Computed values

Task: estimate the r2SCAN meta-GGA result for Ta$_2$Cr in I4/mmm.
Answer: near-Fermi-level density of states (DOS, window half-width ≈ 0.2 eV) 1.118 states/eV per atom, ⟨v$_F$⟩ 3.808 10⁵ m/s, G$_{VRH}$ 35.60 GPa, Young's modulus E in the Hill approximation 101.3 GPa, elastic stiffness coefficient c$_{11}$ 343.4 GPa and elastic stiffness coefficient c$_{12}$ 152.4 GPa

Q: What does HSE06 hybrid DFT give for Li2HPS4 in P1 (-1% uniaxial strain along [100])?
A: The mean atomic volume is 19.1 Å^3/atom.

Task: estimate the r2SCAN+D3(BJ) result for VSn$_2$TaTe$_7$Se in Pm (under 4 GPa).
Answer: near-Fermi-level density of states (DOS, window half-width ≈ 0.4 eV) 0.456 states/eV per atom

Task: estimate the rev-vdW-DF2 result for MnCoBi$_3$ in Cmmm.
Answer: lattice constant a 8.883 Å, unit-cell parameter b 13.47 Å, cell parameter along the c axis 3.927 Å, crystallographic density D$_x$ 10.47 g/cm³ and mean nearest-neighbour distance 2.684 Å

Q: What does r2SCAN meta-GGA give for MgScInSiO$_6$ in R3?
A: The computed smallest direct gap is 4.106 eV.

Q: What does r2SCAN+rVV10 give for MoCr$_2$AlC$_2$ in P6$_3$/mmc?
A: The formation energy from the elements is -0.12 eV per atom.

Task: estimate the SOGGA result for AgCu$_2$In$_5$ in Cm.
Answer: near-Fermi-level density of states (DOS, window half-width ≈ 0.2 eV) 0.338 states/eV per atom

Q: What does DFT (PBEsol) give for Ni$_3$Pt$_4$Cu in P4/mmm (under 10 GPa)?
A: The (V − V$_0$)/V$_0$ is -3.662 %.

Q: What does PBEsol+D3(BJ) give for Ag$_2$BiSbS$_2$Cl$_4$ in Amm2?
A: The m$_e$* is 0.36 m_e.

Q: What does PET-OMat-S (machine-learned potential) give for CdIrSn$_2$ in Cmcm?
A: The formation energy from the elements is -0.16 eV per atom.

Task: estimate the r2SCAN meta-GGA result for ZrTi$_2$MoZn$_2$ in Cmmm (+1.5% [001] uniaxial strain).
Answer: lattice constant a 4.478 Å, unit-cell parameter b 13.29 Å, cell parameter along the c axis 3.347 Å, crystallographic density D$_x$ 6.894 g/cm³, mean nearest-neighbour distance 2.742 Å and minimum first-shell distance around Zr 2.795 Å

Q: What does r2SCAN+rVV10 give for Sn$_2$SSe$_3$ in Pmm2?
A: The near-Fermi-level density of states (DOS, window half-width ≈ 0.4 eV) is 0.197 states/eV per atom.

Task: estimate the rMS-RPBEl result for AgAu$_4$Sn in F-43m.
Answer: formation energy from the elements 0.01 eV per atom

Q: What does DFT (PBEsol) give for CoPt$_2$Cu$_3$ in Pmmm (remark: without LO-TO splitting)?
A: The highest Γ-point phonon frequency is 241 cm^-1.

Q: What does r2SCAN meta-GGA give for Ru2CuAl4 in R-3m?
A: The near-Fermi-level density of states (DOS, window half-width ≈ 0.2 eV) is 0.248 states/eV per atom.

Q: What does DFT (PBEsol) give for Sc5HfLi4 in P4/mmm?
A: The softest optical mode frequency at q = 0 (negative if unstable) is 40.66 cm^-1.